At the DFT-HSE06 level, InAl2N3 (#36) shows a Raman scattering efficiency of the strongest peak above 50 cm⁻¹ (HSE06) of 92.3 10⁻⁹ per cm and steradian, a total Raman scattering efficiency above 50 cm⁻¹ (HSE06, LO modes excluded) of 424.7 10⁻⁹ per cm and steradian, a fraction of the total integrated Raman intensity in the strongest peak (HSE06) of 22 % and a highest zone-centre vibrational wavenumber from HSE06, excluding the LO shift of 728 cm-1.

At the DFT-HSE06 level, CaZn2N2 (P-3m1) shows a Raman scattering efficiency of the strongest peak above 50 cm⁻¹ (HSE06) of 106.3 10⁻⁹ per cm and steradian, a total Raman scattering efficiency above 50 cm⁻¹ (HSE06, LO modes excluded) of 300.3 10⁻⁹ per cm and steradian, a fraction of the total integrated Raman intensity in the strongest peak (HSE06) of 35 % and a highest zone-centre vibrational wavenumber from HSE06, excluding the LO shift of 475 cm-1.